Relaxed structures from a DFT study of Bi on P's site at the In core of the 90° Shockley partial in InP (F-43m)

They can include metastable forms and reference structures, such as a clean host or a free molecule. Learned potentials proposed many of the starting structures, and made any amorphous part.

The defect in the dipole's cell (BiIn288P287, charge -2), relaxed in r2SCAN:
576
Lattice="20.4103 -20.5032 0.021 22.9027 20.5032 -0.0398 0 0 16.707" pbc="T T T"
P 21.228 -17.514 0.048
In 23.616 -16.643 0.041
P 16.281 -14.089 0.034
P 23.515 -14.086 0.019
In 18.698 -13.237 0.026
P 18.674 -10.674 0.015
In 13.844 -9.807 0.017
In 21.088 -9.82 0.006
In 8.946 -6.379 0.033
In 16.336 -6.401 0.005
P 37.684 -3.917 0.011
P 16.517 -3.848 0.016
In 18.949 -2.981 -0.001
P 39.771 -0.448 0.003
P 36.89 2.933 0.034
In 39.297 3.851 0.015
P 31.887 6.349 0.027
P 17.442 6.449 -0.012
P 24.6 6.425 -0.017
In 34.314 7.23 0.016
In 19.832 7.293 -0.015
In 27.024 7.265 -0.012
P 19.832 9.842 -0.003
P 27.05 9.827 -0.005
In 15.042 10.64 0.008
In 22.232 10.691 -0.006
In 29.473 10.676 0.005
P 22.176 13.243 0.004
P 29.434 13.242 0
In 17.388 14.045 -0.004
In 24.579 14.095 -0.001
P 24.422 16.647 0.014
In 19.632 17.498 0.001
P 11.426 -10.692 0.054
P 8.844 -3.821 0.09
In 3.915 -2.986 0.062
P 3.562 -0.44 0.123
In 1.158 0.438 0.09
In 8.187 0.439 0.07
In 31.888 3.764 0.064
P 15.003 13.182 0.052
In 33.199 -3.082 0.218
In 14.556 0.594 0.188
P 33.942 -0.616 0.835
In 12.064 0.591 1.456
P 35.965 -0.617 1.812
P 12.754 -3.72 1.931
P 29.996 -0.498 1.914
In 12.672 -6.3 2.041
P 27.22 -3.866 2.039
In 29.619 -3.041 2.039
P 22.946 -0.424 2.039
In 25.387 0.448 1.955
P 11.432 3.034 2.011
P 25.712 2.995 2.038
In 28.173 3.817 2.039
In 13.793 3.941 2.04
In 9.068 7.28 2.026
P 17.628 -17.507 2.136
In 20.032 -16.648 2.132
P 19.912 -14.092 2.113
P 27.083 -14.052 2.073
In 15.025 -13.276 2.122
In 22.315 -13.237 2.104
P 15.036 -10.692 2.112
P 22.283 -10.681 2.091
P 29.447 -10.684 2.066
In 31.859 -9.903 2.07
In 10.217 -9.77 2.131
In 17.461 -9.83 2.107
In 24.683 -9.821 2.082
P 31.841 -7.371 2.065
P 17.518 -7.262 2.106
P 24.717 -7.267 2.072
P 10.233 -7.183 2.118
In 19.942 -6.405 2.09
In 27.119 -6.422 2.063
P 5.216 -3.816 2.139
P 20.107 -3.845 2.095
In 36.503 -3.126 2.115
In 22.527 -2.964 2.061
In 15.281 -2.928 2.06
P 15.91 -0.441 2.114
In 18.281 0.432 2.1
In 40.845 0.444 2.117
P 4.399 2.981 2.097
P 18.51 2.989 2.072
In 35.544 3.698 2.102
In 6.757 3.908 2.05
In 20.903 3.864 2.071
P 35.509 6.302 2.094
P 21.003 6.421 2.078
P 28.245 6.389 2.067
P 13.844 6.473 2.069
In 30.68 7.238 2.115
In 16.248 7.268 2.078
In 23.408 7.282 2.078
P 16.242 9.81 2.094
P 23.434 9.84 2.086
P 30.705 9.822 2.096
In 18.629 10.677 2.091
In 25.847 10.695 2.087
P 18.569 13.226 2.103
P 25.808 13.256 2.092
In 20.957 14.089 2.093
In 28.224 14.126 2.096
P 20.809 16.641 2.102
In 23.191 17.51 2.095
P 22.842 20.059 2.098
In 34.224 -6.546 2.189
In 7.645 -2.92 2.196
In 4.802 0.435 2.178
P 33.024 2.877 2.21
P 34.158 -4.018 2.339
P 7.253 -0.376 2.282
In 32.311 0.4 2.517
P 12.323 -0.417 3.855
In 28.818 0.418 3.976
P 30.621 -4.09 4.107
P 23.681 -3.851 4.143
In 26.083 -2.988 4.122
In 11.654 -2.884 4.095
P 26.43 -0.441 4.093
P 39.551 -0.439 4.12
In 37.06 0.401 4.12
P 29.354 2.94 4.148
P 14.93 2.975 4.115
In 10.275 3.934 4.113
In 24.516 3.854 4.137
P 10.26 6.474 4.114
P 21.228 -17.519 4.217
In 23.625 -16.662 4.207
P 16.272 -14.111 4.204
P 23.502 -14.107 4.191
In 18.688 -13.255 4.198
In 25.894 -13.248 4.177
P 11.422 -10.687 4.209
P 18.675 -10.693 4.188
P 25.846 -10.699 4.171
In 28.245 -9.878 4.158
In 13.833 -9.773 4.188
In 21.085 -9.834 4.179
P 21.135 -7.276 4.17
P 28.236 -7.34 4.153
P 13.861 -7.185 4.163
In 30.651 -6.607 4.158
In 16.31 -6.367 4.187
In 23.54 -6.406 4.158
In 9.034 -6.246 4.211
P 37.649 -3.881 4.245
P 16.434 -3.802 4.189
P 9.079 -3.64 4.221
In 3.919 -2.992 4.211
In 18.901 -2.962 4.17
P 3.531 -0.447 4.205
P 19.367 -0.431 4.223
In 1.12 0.43 4.205
In 14.72 0.403 4.189
In 21.798 0.441 4.16
P 22.093 2.992 4.15
P 36.844 2.956 4.176
P 7.882 3.107 4.154
In 17.317 3.839 4.153
In 39.275 3.827 4.17
P 17.409 6.397 4.169
P 24.621 6.418 4.155
P 31.874 6.36 4.224
In 34.312 7.224 4.182
In 12.657 7.285 4.157
In 19.802 7.266 4.167
In 27.045 7.272 4.158
P 12.64 9.819 4.156
P 19.818 9.822 4.18
P 27.082 9.844 4.168
In 15.048 10.613 4.192
In 22.216 10.684 4.174
In 29.505 10.727 4.181
P 15.016 13.143 4.236
P 22.16 13.239 4.183
P 29.51 13.311 4.174
In 17.372 14.072 4.197
In 24.563 14.094 4.176
P 24.419 16.649 4.178
In 19.591 17.523 4.175
In 31.847 3.78 4.286
In 32.917 -3.148 4.407
In 8.367 0.591 4.404
P 32.199 -0.659 4.92
In 10.852 0.587 5.662
P 30.162 -0.671 5.854
P 29.442 -10.692 6.248
In 27.095 -6.461 6.244
P 20.117 -3.851 6.237
P 27.157 -3.91 6.22
In 29.556 -3.161 6.18
In 22.537 -2.976 6.237
P 22.958 -0.438 6.242
In 40.764 0.423 6.235
In 25.368 0.453 6.223
P 11.443 3.037 6.178
P 18.491 2.983 6.245
P 25.699 2.999 6.234
In 20.898 3.847 6.236
In 28.147 3.838 6.225
In 13.831 3.862 6.218
P 13.839 6.416 6.23
P 21.001 6.408 6.248
In 9.066 7.27 6.213
In 23.408 7.268 6.243
P 22.815 20.074 6.236
P 17.589 -17.519 6.303
In 20.002 -16.668 6.297
P 19.894 -14.108 6.29
P 27.078 -14.064 6.276
In 22.299 -13.254 6.278
In 15.064 -13.238 6.295
P 15.052 -10.666 6.269
P 22.267 -10.695 6.271
In 31.848 -9.888 6.269
In 10.223 -9.783 6.298
In 17.476 -9.823 6.273
In 24.666 -9.836 6.257
P 31.827 -7.359 6.271
P 17.53 -7.262 6.257
P 24.691 -7.284 6.251
P 10.235 -7.193 6.293
In 34.218 -6.532 6.332
In 19.952 -6.406 6.257
In 12.672 -6.303 6.276
P 5.192 -3.845 6.282
P 12.745 -3.715 6.28
In 36.431 -2.99 6.321
In 7.607 -2.925 6.251
In 15.254 -2.913 6.3
P 36.045 -0.456 6.252
P 6.993 -0.435 6.326
In 4.624 0.424 6.318
In 18.131 0.436 6.297
P 4.384 2.983 6.279
In 35.629 3.811 6.304
In 6.754 3.893 6.263
P 28.241 6.404 6.253
P 35.556 6.381 6.267
In 16.231 7.258 6.26
In 30.675 7.254 6.305
P 16.235 9.803 6.285
P 23.432 9.827 6.255
P 30.704 9.832 6.276
In 18.619 10.682 6.267
In 25.845 10.679 6.256
P 18.56 13.232 6.288
P 25.798 13.239 6.257
In 20.945 14.106 6.266
In 28.212 14.104 6.254
P 20.793 16.66 6.265
In 23.177 17.525 6.252
P 34.138 -4.013 6.419
P 15.671 -0.376 6.409
P 33.19 2.963 6.361
In 33.624 0.449 6.692
P 10.572 -0.429 8.044
In 29.181 0.394 8.137
P 26.658 -0.442 8.223
P 25.852 -10.674 8.348
In 28.256 -9.854 8.336
P 28.255 -7.313 8.336
P 13.898 -7.238 8.336
In 23.541 -6.401 8.344
P 30.649 -3.97 8.313
P 8.846 -3.821 8.33
P 16.524 -3.85 8.32
P 23.691 -3.841 8.331
In 18.959 -2.983 8.333
In 26.102 -2.964 8.316
In 11.266 -2.896 8.27
P 19.38 -0.448 8.33
In 21.783 0.444 8.312
P 29.411 2.949 8.28
P 7.94 3.003 8.328
P 22.082 2.994 8.327
P 15.014 3.113 8.329
In 10.303 3.904 8.274
In 17.388 3.912 8.338
In 24.503 3.861 8.322
P 10.259 6.448 8.296
P 24.605 6.418 8.337
P 17.444 6.453 8.346
In 12.661 7.258 8.316
In 19.833 7.297 8.337
In 27.03 7.256 8.345
P 12.648 9.795 8.324
P 19.833 9.845 8.349
P 27.054 9.82 8.35
In 22.23 10.698 8.342
P 22.17 13.251 8.347
In 24.573 14.101 8.343
P 24.414 16.654 8.328
P 21.209 -17.522 8.384
In 23.599 -16.656 8.375
P 16.273 -14.105 8.387
P 23.5 -14.1 8.365
In 18.687 -13.247 8.381
In 25.885 -13.218 8.353
P 11.43 -10.708 8.377
P 18.669 -10.682 8.369
In 13.845 -9.812 8.366
In 21.081 -9.826 8.36
P 21.131 -7.265 8.353
In 30.654 -6.501 8.352
In 8.947 -6.38 8.381
In 16.338 -6.403 8.351
P 37.62 -3.854 8.41
In 3.909 -2.983 8.359
P 3.524 -0.44 8.43
P 39.663 -0.436 8.353
In 37.186 0.337 8.438
In 1.103 0.425 8.375
In 8.184 0.435 8.386
P 36.859 2.923 8.376
In 31.895 3.755 8.441
In 39.261 3.827 8.365
P 31.89 6.343 8.387
In 34.324 7.208 8.371
In 15.037 10.654 8.371
In 29.476 10.672 8.369
P 14.984 13.194 8.42
P 29.437 13.238 8.35
In 17.349 14.106 8.367
In 19.579 17.523 8.357
In 32.996 -3.069 8.49
In 14.566 0.599 8.539
P 33.658 -0.712 8.871
In 12.08 0.612 9.8
P 12.835 -3.726 10.237
In 7.518 -2.863 10.341
P 29.989 -0.512 10.346
In 25.413 0.433 10.313
P 27.085 -14.065 10.425
P 22.278 -10.685 10.446
P 29.452 -10.683 10.42
In 31.864 -9.888 10.428
In 24.677 -9.826 10.44
P 31.852 -7.357 10.422
P 24.706 -7.273 10.432
P 10.25 -7.234 10.44
In 19.942 -6.403 10.443
In 27.107 -6.431 10.423
In 12.68 -6.308 10.395
P 27.198 -3.878 10.411
P 20.107 -3.842 10.441
In 22.531 -2.966 10.418
In 29.595 -3.044 10.408
In 15.345 -2.927 10.381
P 22.96 -0.427 10.392
In 18.299 0.435 10.444
In 40.856 0.431 10.429
P 4.38 3.001 10.441
P 11.436 3.046 10.364
P 18.52 2.992 10.424
P 25.721 2.984 10.394
In 28.186 3.798 10.395
In 6.755 3.89 10.4
In 20.911 3.864 10.42
In 13.797 3.952 10.393
P 21.006 6.42 10.426
P 28.25 6.372 10.422
P 13.845 6.483 10.425
In 9.068 7.281 10.381
In 16.248 7.281 10.434
In 23.409 7.282 10.425
P 23.431 9.84 10.432
In 18.626 10.691 10.437
In 25.842 10.693 10.435
P 18.567 13.238 10.441
P 25.802 13.255 10.436
In 20.954 14.1 10.436
In 28.221 14.115 10.44
P 20.816 16.647 10.428
In 23.199 17.513 10.425
P 22.862 20.061 10.423
P 17.614 -17.515 10.483
In 20.015 -16.657 10.476
P 19.909 -14.098 10.464
In 15.022 -13.284 10.478
In 22.31 -13.242 10.454
P 15.035 -10.696 10.462
In 10.229 -9.812 10.463
In 17.458 -9.829 10.459
P 17.517 -7.259 10.457
In 34.216 -6.442 10.541
P 5.149 -3.828 10.453
In 36.472 -2.878 10.503
P 15.931 -0.432 10.459
In 4.751 0.46 10.491
In 35.578 3.647 10.493
P 35.516 6.275 10.453
In 30.689 7.213 10.481
P 16.241 9.823 10.452
P 30.708 9.799 10.454
P 34.143 -3.916 10.621
P 36.025 -0.397 10.552
P 7.192 -0.333 10.582
P 33.056 2.83 10.56
In 32.403 0.309 10.777
P 12.392 -0.334 12.212
In 11.957 -2.811 12.441
In 28.822 0.419 12.372
In 37.416 0.41 12.445
P 23.504 -14.095 12.543
In 25.902 -13.251 12.529
P 18.68 -10.678 12.542
P 25.854 -10.699 12.524
In 28.252 -9.87 12.51
In 13.83 -9.781 12.539
In 21.09 -9.824 12.535
P 21.136 -7.267 12.528
P 28.248 -7.332 12.509
P 13.865 -7.19 12.516
In 30.661 -6.584 12.508
In 16.314 -6.364 12.54
In 23.541 -6.4 12.518
P 30.647 -4.068 12.472
P 37.69 -3.869 12.538
P 16.446 -3.799 12.542
P 23.68 -3.846 12.51
In 18.91 -2.962 12.522
In 26.086 -2.987 12.498
P 26.431 -0.443 12.472
In 1.134 0.433 12.539
In 14.779 0.446 12.544
In 21.799 0.44 12.505
P 29.365 2.937 12.515
P 14.951 3.007 12.468
P 22.092 2.991 12.502
P 7.878 3.078 12.505
In 24.514 3.85 12.484
In 10.265 3.93 12.466
In 17.336 3.856 12.505
In 39.302 3.855 12.535
P 17.417 6.41 12.519
P 24.612 6.412 12.505
P 10.259 6.473 12.469
In 34.319 7.209 12.53
In 12.655 7.292 12.513
In 19.81 7.271 12.513
In 27.035 7.259 12.503
P 12.643 9.829 12.513
P 19.823 9.824 12.52
P 27.062 9.826 12.517
In 15.045 10.65 12.541
In 22.219 10.688 12.521
In 29.484 10.691 12.532
P 22.166 13.242 12.524
P 29.479 13.264 12.525
In 17.383 14.094 12.535
In 24.567 14.098 12.523
P 24.423 16.653 12.519
In 19.643 17.52 12.532
P 21.219 -17.517 12.565
In 23.61 -16.649 12.556
P 16.294 -14.087 12.561
In 18.705 -13.237 12.552
P 11.421 -10.702 12.563
In 9.035 -6.416 12.562
Bi 9.136 -3.548 12.588
In 3.917 -2.972 12.558
P 3.546 -0.429 12.553
P 19.371 -0.43 12.574
P 39.833 -0.436 12.58
P 36.909 2.96 12.579
In 31.884 3.713 12.641
P 31.889 6.313 12.586
P 15.016 13.185 12.574
In 32.949 -3.108 12.728
In 8.345 0.544 12.74
P 32.288 -0.622 13.363
In 10.841 0.573 14.004
P 30.219 -0.634 14.244
In 29.609 -3.119 14.545
P 36.243 -0.464 14.54
P 11.433 3.028 14.529
P 19.912 -14.091 14.645
P 27.087 -14.069 14.629
In 15.072 -13.227 14.644
In 22.316 -13.239 14.636
P 15.052 -10.656 14.627
P 22.281 -10.681 14.625
P 29.454 -10.679 14.602
In 31.858 -9.865 14.624
In 17.476 -9.815 14.628
In 24.681 -9.823 14.609
P 17.528 -7.254 14.615
P 24.711 -7.27 14.606
P 31.851 -7.329 14.622
In 19.95 -6.401 14.614
In 27.116 -6.442 14.599
In 12.679 -6.309 14.627
P 27.207 -3.891 14.588
P 20.105 -3.846 14.603
In 22.525 -2.973 14.597
In 36.527 -3.012 14.625
P 22.936 -0.434 14.6
In 25.337 0.463 14.572
In 40.96 0.456 14.648
P 4.371 3.008 14.634
P 18.496 2.986 14.598
P 25.693 3.006 14.587
In 6.757 3.881 14.617
In 13.822 3.858 14.571
In 20.9 3.85 14.587
In 28.139 3.853 14.567
P 13.838 6.414 14.582
P 21 6.411 14.6
P 28.234 6.413 14.604
P 35.561 6.401 14.634
In 30.676 7.242 14.643
In 9.07 7.279 14.568
In 16.23 7.26 14.607
In 23.406 7.269 14.593
P 16.236 9.807 14.625
P 23.426 9.828 14.607
P 30.703 9.819 14.626
In 18.628 10.668 14.61
In 25.839 10.678 14.606
P 18.582 13.215 14.613
P 25.793 13.238 14.609
In 20.967 14.091 14.62
In 28.211 14.094 14.61
P 20.839 16.641 14.622
In 23.22 17.518 14.621
P 22.957 20.074 14.638
P 17.626 -17.505 14.673
In 20.029 -16.649 14.662
In 10.231 -9.813 14.666
P 10.25 -7.236 14.676
In 34.242 -6.494 14.683
P 5.122 -3.855 14.666
P 12.819 -3.719 14.674
In 15.309 -2.911 14.682
P 6.96 -0.373 14.722
In 18.142 0.441 14.653
In 4.593 0.456 14.691
In 35.674 3.836 14.653
P 34.197 -3.955 14.761
In 7.471 -2.862 14.825
P 15.688 -0.369 14.768
P 33.248 2.92 14.751
In 33.912 0.43 15.065
P 10.566 -0.434 16.385
In 29.12 0.433 16.453
In 11.262 -2.899 16.617
P 26.625 -0.429 16.572
In 37.369 0.389 16.619
P 29.398 2.974 16.629
In 10.305 3.902 16.628
P 10.26 6.446 16.65
In 25.9 -13.199 16.701
P 25.876 -10.65 16.698
In 28.281 -9.818 16.688
P 21.136 -7.259 16.706
P 28.306 -7.266 16.688
P 13.897 -7.235 16.696
In 23.546 -6.396 16.695
In 30.709 -6.43 16.701
P 30.79 -3.869 16.673
P 23.694 -3.836 16.683
In 26.103 -2.957 16.66
P 19.369 -0.447 16.695
In 21.767 0.451 16.671
P 7.94 3.007 16.695
P 22.076 2.999 16.684
P 15.007 3.106 16.681
In 17.382 3.907 16.689
In 24.495 3.87 16.673
In 12.662 7.255 16.668
P 12.65 9.793 16.674
